- Pd6ZrLa in P4/mmm, +0.75% uniaxial strain along [100]: PBEsol near-Fermi-level density of states (DOS, window half-width ≈ 0.2 eV) 0.180 states/eV per atom, E_strain 0.504 meV atom⁻¹, axial stress under uniaxial loading (tensile positive) 1.278 GPa
- CsCl-type TiNi, at 16 GPa: WC near-Fermi-level density of states (DOS, window half-width ≈ 0.2 eV) 1.294 states/eV per atom, Fermi-surface average of vF 3.652 10⁵ m/s
- In5Zn in Cmmm: PBEsol+D3(BJ) near-Fermi-level density of states (DOS, window half-width ≈ 0.2 eV) 0.445 states/eV per atom
- Zr2Nb2B3 in C2/m: WC near-Fermi-level density of states (DOS, window half-width ≈ 0.2 eV) 0.548 states/eV per atom
- Lu3CaSe4 in Cmmm, on the lattice of CaLa3Se4: HSE06 near-Fermi-level density of states (DOS, window half-width ≈ 0.2 eV) 0.464 states/eV per atom
- Ta7Ru in I4/mmm: HSE12 near-Fermi-level density of states (DOS, window half-width ≈ 0.2 eV) 0.610 states/eV per atom
- RuTa2N3 in P-6: r2SCAN near-Fermi-level density of states (DOS, window half-width ≈ 0.2 eV) 0.626 states/eV per atom
- hR3-CaSi2: TM near-Fermi-level density of states (DOS, window half-width ≈ 0.2 eV) 0.281 states/eV per atom, Fermi-surface average of vF 3.919 10⁵ m/s
- Hf2PdC in Cmcm: PBEsol near-Fermi-level density of states (DOS, window half-width ≈ 0.2 eV) 0.561 states/eV per atom
- Ir2FeW in P4/mmm, on the lattice of NbFeIr2: PBEsol near-Fermi-level density of states (DOS, window half-width ≈ 0.2 eV) 0.671 states/eV per atom, Fermi-surface average of vF 3.916 10⁵ m/s, polycrystalline shear modulus in the Voigt-Reuss-Hill approximation 198.4 GPa, VRH Young's modulus 489.0 GPa, stiffness matrix element C11 485.1 GPa, stiffness matrix element C12 190.3 GPa
- Ti5Al2C3 in R-3m, -1% uniaxial strain along [11-20]: HISS near-Fermi-level density of states (DOS, window half-width ≈ 0.2 eV) 0.214 states/eV per atom, E_strain 1.557 meV atom⁻¹, axial stress under uniaxial loading (tensile positive) -3.886 GPa
- Al3AgCoPdHf3 in P-6: r2SCAN near-Fermi-level density of states (DOS, window half-width ≈ 0.2 eV) 0.402 states/eV per atom
- Al2CdC in P63/mmc: AM05 near-Fermi-level density of states (DOS, window half-width ≈ 0.2 eV) 0.308 states/eV per atom
- In3Zn5La2 in P-4m2: LDA (remark: doubtful) near-Fermi-level density of states (DOS, window half-width ≈ 0.2 eV) 0.348 states/eV per atom
- Fe2SmC2 in I4/mmm: WC near-Fermi-level density of states (DOS, window half-width ≈ 0.2 eV) 1.802 states/eV per atom, spin polarization near the Fermi level 67.02 %, largest single-site spin moment (m_max) 5.431 Bohr magnetons
- ZnIrCa2O6 in C2/m: v2-sregTM near-Fermi-level density of states (DOS, window half-width ≈ 0.2 eV) 0.115 states/eV per atom, spin polarization near the Fermi level -33.53 %, largest single-site spin moment (m_max) 1.553 Bohr magnetons